According to r²SCAN, Zr2HfN3 [P-3m1, no. 164] has a volume of 12 A^3/atom. According to r²SCAN, InHf3O [Cmcm, no. 63] has a volume of 18 A^3/atom. According to r²SCAN, InZnAgTe3 (106) [I-42d, no. 122] has a surface energy per unit area of 0.3 J m-2. At the r²SCAN level, CdMg4Se5 (11-20) [R3m, no. 160] shows a surface energy per unit area of 0.5 J m-2. According to r²SCAN+rVV10, the (401) surface of Hg2In5Te2 [Cmce] has a surface energy per unit area of 0.5 J m-2. At the r²SCAN+rVV10 level, the (130) surface of AgZnGaTe3 [C2221] shows a surface energy per unit area of 0.4 J m-2. At the DD-RSH-CAM with spin-orbit coupling level, hexagonal zinc(II) selenide shows a theoretical bandgap of 3.0 eV. In experiments on ZnSe (P63mc), the band gap is 2.83 eV (wurtzite, 300 K, direct). At the r²SCAN level, distrontium rhodate (Sr2RhO4) [I4_1/acd, no. 142] shows a formation enthalpy of -2.2 eV per atom.